Calculated properties

Task: estimate the DFT-PBE result for HfZrO4 (space group I41/a) (remark: doubtful: it includes the strain energy of another functional's geometry).
Answer: energy relative to the P21 structure 48.11 meV/atom